clean TiN(100), reaction MoCl5 → MoCl4* + Cl* at a full inhibitor layer of methanesulfonic acid (bound by MeSO3H → CH3SO3* + ½ H2; 5.6 per nm²), less one molecule per cell,, 1.78 nm² cell, gas at 10 Pa by transition-state theory on rev-vdW-DF2//r²SCAN+rVV10 (remark: not checked against measurements; each molecule is taken to wait as the bound ion; from a constrained structure, not a true saddle; the adsorbed precursor is ionized, so this holds only at about one per cell; the product can fall back, so it assumes a further step that takes 1 s; with estimated vibrations) → log10 of net reaction events per site per second at 250 °C, disregarding competing reactions -3.9, log10 of net reaction events per site per second at 400 °C, disregarding competing reactions -6.3, log10 of net reaction events per site per second at 550 °C, disregarding competing reactions -7.9
clean W(110) surface, reaction [C2H5O]* + Mo(cht)(CO)3 → [C2H5O]Mo(cht)(CO)2* + CO (Mo(cht)(CO)3 = tricarbonyl(cycloheptatriene)molybdenum) at a full inhibitor layer of ethanol (bound by EtOH → C2H5O* + ½ H2; 6.7 per nm²), less one molecule per cell,, 1.48 nm² cell, gas at 10 Pa by transition-state theory on rev-vdW-DF2//r²SCAN+rVV10 (remark: not checked against measurements; a spectator ligand has slipped on or left its metal; from a constrained structure, not a true saddle; other bonds change too; the reference layer relaxed to a lower form; the separated products may be too high; the top is only an upper limit; the top may be a constrained point on the way into the layer; with estimated vibrations) → log10 of net reaction events per site per second at 150 °C, disregarding competing reactions -21.2, log10 of net reaction events per site per second at 250 °C, disregarding competing reactions -18.1, log10 of net reaction events per site per second at 350 °C, disregarding competing reactions -15.9
clean Cu(111) surface, reaction [C2H3O2]* + HfCp2Me2 → Me* + [C2H3O2]Hf(C5H5)2Me* (HfCp2Me2 = bis(cyclopentadienyl)dimethylhafnium) at a full inhibitor layer of acetic acid (bound by AcOH → C2H3O2* + ½ H2; 6.7 per nm²), 1.48 nm² cell, gas at 10 Pa by transition-state theory on optB88-vdW//r²SCAN+rVV10 (remark: not checked against measurements; with estimated vibrations) → kB T² d ln k/dT for the reaction from the adsorbed state at 250 °C 1.84 eV, base-10 logarithm of the unimolecular rate constant from the adsorbed state in s⁻¹ at 250 °C -5.7, log10 of the reactive sticking coefficient at 250 °C -18.9
amorphous SiO₂ after drying, with exposed, strained Si and a free OH coverage of 1.4 per nm², reaction O-H* + HfCl4 → O-HfCl3* + HCl at a full inhibitor layer of (dimethylamino)trimethylsilane (bound by SiMe3(NMe2) → SiC3H9* + C2H6N*; 0.7 per nm²), 1.45 nm² cell, gas at 10 Pa by transition-state theory on ωB97M-V//r²SCAN+rVV10 (remark: not checked against measurements; one patch of a glass that a learned potential made; the slab has a lower form; with estimated vibrations) → log10 of net reaction events per site per second at 150 °C, disregarding competing reactions 3.4, log10 of net reaction events per site per second at 250 °C, disregarding competing reactions 2.7, log10 of net reaction events per site per second at 350 °C, disregarding competing reactions 2.2